Simulation summary

compound; system; functional; remark; result
MFM capacitor at 0 V (ferroelectric: tetragonal P4mm BaTiO3 (001), both electrodes: Pt (001)); 17 cation planes thick, ending in TiO2, at -2% biaxial strain, fcc Pt strained to fit the film, abrupt single-domain model; RPBE on r2SCAN+rVV10 geometries; "the same calculation in HSE06 missed its lab check; sensitive to the k-mesh; carriers spilled into the film in r2SCAN+rVV10, so barriers and fields reflect a pinned band edge, not the interface"; "electron Schottky barrier height with polarization pointing away from the interface 0.43 eV; electron injection barrier at the electrode to which the polarization points -0.26 eV; hole SBH at the interface on the tail side of the polarization vector 1.51 eV; hole barrier height for polarization directed toward the interface 2.21 eV"
rearranged form of fluorinated rutile TiO2(110), with terminal F and bridging F, after adsorbing 5.2 HF per nm²; reaction HF(g) → HF(surface, split or whole), 1.15 nm² cell; r2SCAN+rVV10; "not checked against measurements; a rebuilt layer, which a real surface needn't reach; sensitive to the slab's thickness"; "mean energy of reaction for building up this coverage from zero -1.01 eV; average ΔE of reaction over the coverage range from 3.5 per nm² to the present coverage -1.12 eV"
amorphous In-Ga-Zn oxide (In:Ga:Zn = 2:1:1); In atom (bonded to 6 O at 2.09 to 2.34 Å), defect-free, quenched sample 3; r2SCAN with semicore states; "such values missed their lab check, which had only other elements; a learned potential made the glass"; ¹¹⁵In quadrupolar coupling constant C_Q -276 MHz
initially clean (0001) facet of α-phase Al2O3 with HBr adsorbed to a surface density of 5.1 × 10¹⁴ molecules/cm²; 1.37 nm² cell; r2SCAN+rVV10; -; "Q_Bader (mean) of added H bound to 1 O 0.62 e; ⟨d(H–O)⟩ for added H bonded to 1 O 0.975 Å"